DFT-r2SCAN run on Rb4ThMo4O16 (C2/c), self-trapped electron finished: trapping energy = 1.05 eV, depth of the level below the bottom of the conduction band = 2.24 eV, energy cost of the lattice distortion = 1.19 eV, hopping barrier = 0.39 eV
DFT-r2SCAN run on hexagonal Zr3Ti2Ga3 intermetallic (P63/mcm), isolated Si impurity (remark: it replaces Ga) finished: solution energy at the solubility limit = 0.02 eV, misfit volume ΔV = -3.1 Å³ per solute atom
DFT-r2SCAN run on hexagonal ScCrC2 (scandium chromium carbide) (P63/mmc), (10-10) surface, top layer Cr (out of CrC2), then 2 C (out of CrC2) and 2 Sc finished: displacement of surface chromium atoms away from the middle of the slab = -0.13 Å
r2SCAN with HSE06 band edges run on cubic Ca6SnO8 (calcium tin oxide) (Fm-3m), Cl substitutional on O, 24e Wyckoff site, (x, y, z) = (0.22, 0, 0) (remark: further charges may be stable) finished: emission FWHM at 300 K for hole capture in charge state -1 = 0.66 eV
DFT-HSE06 run on (100)-oriented monoclinic Al4 B2 Co1 O10 surface (P21/c), top layer a half-occupied layer of Co, then O, from the bulk band edges finished: IP = 6.15 eV
DFT-r2SCAN run on La21Fe8C12Bi7 (Fm-3m), (110) surface, ending in 2 Bi over 2 La and 4 La finished: displacement of surface bismuth atoms away from the middle of the slab = -0.22 Å
r2SCAN with HSE06 band edges run on rhombohedral HgCd2O3 (mercury cadmium oxide) (R-3m), Hg-on-Cd antisite finished: (+1/0) thermodynamic transition level above the valence band edge = 0.29 eV, (+1/0) thermodynamic transition level below the conduction band edge = 1.03 eV
DFT-HSE06 run on monoclinic Ag1 As3 Rb2 Se6 (P21/c), As vacancy, 4e Wyckoff site, (x, y, z) = (0.39, 0.16, 0.51) finished: (+1/−1) thermodynamic transition level above the valence band edge = 0.98 eV, (+1/−1) thermodynamic transition level below the conduction band edge = 1.16 eV, (−1/−3) thermodynamic transition level above the valence band edge = 1.59 eV, (−1/−3) thermodynamic transition level below the conduction band edge = 0.55 eV
DFT-r2SCAN run on rhombohedral Ba3Cr2S6 (barium chromium sulfide) (R-3c), (11-20) surface, top layer 2 Ba, then 2 S finished: mean tensile surface stress (τ_11 + τ_22)/2 = 0.9 N/m
r2SCAN with HSE06 band edges run on titanite-type CaAlSiO4F, N substitutional on O, 8f site at (0.1, 0.21, 0.61) finished: luminescence band width at 300 K for capture of an electron by the defect with charge 0 = 0.84 eV
DD-RSH-CAM run on orthorhombic As1 In1 Se3 (Cmc21), Se vacancy, at (0, 0.08, 0.34), Wyckoff 4a (remark: further charges may be stable) finished: (+2/0) thermodynamic transition level above the valence band edge = 1.02 eV, (+2/0) thermodynamic transition level below the conduction band edge = 0.23 eV, (0/−2) thermodynamic transition level above the valence band edge = 1.12 eV, (0/−2) thermodynamic transition level below the conduction band edge = 0.13 eV
DFT-r2SCAN run on trigonal Ba2LaFe3O9 (barium lanthanum iron oxide) (P-3m1), (10-11) surface, top layer a half-occupied layer of FeO2, then BaO and, on the other side, top layer a half-occupied layer of FeO2, then O finished: mean tensile surface stress τ (in-plane average) = 0.2 N/m